DFT results

Within RPBE//rev-vdW-DF2, CoH(PF3)4_ads + H_ads → Co(PF3)4_ads + H2_ads on mixed Co/Si-terminated CoSi(100) pre-covered with 10.2 H per nm² (lateral cell area: 1.56 nm²) (remark: the clean surface's cell may differ in width) is found to have an E_TS(covered) − E_TS(clean), both relative to the gas phase of 0.65 eV.